Calculated properties

| compound | space group | system | functional | unpaired electron count at charge +2 | unpaired electron count at charge +1 | unpaired electron count at charge 0 | unpaired electron count at charge -1 | unpaired electron count at charge -2 |
|---|---|---|---|---|---|---|---|---|
| ordered CdSe₀.₅S₀.₅ | P3m1 | sulfur-on-cadmium antisite (SCd), 1b position, fractional coordinates 1/3, 2/3, 0.48 | r²SCAN+rVV10 with HSE06 band edges | 0.00 | 1 | 0.00 | 1 | 0.00 |